We ran r2SCAN+D3(BJ) on ScSbTe3 (P3m1) and found that its atomic volume is 35.4 Å^3/atom. We ran DFT-PBEsol on OsFe₂Pt (P4/mmm) and found that its formation energy per atom is 0.05 eV per atom. When WTiO4 (Cmmm) (+1.2% uniaxial strain along [100]) is calculated with DFT-PBE, the density of states within about 0.2 eV of the Fermi energy is 0.634 states/eV per atom, the strain-induced change in total energy is 2.220 meV atom⁻¹ and the σ_uniaxial (tensile > 0) is 5.622 GPa. When EuGa₄ (I4/mmm) (biaxially strained by +3% in the (001) plane) is calculated with LDA (VWN), the maximum local spin moment is 6.744 μ_B.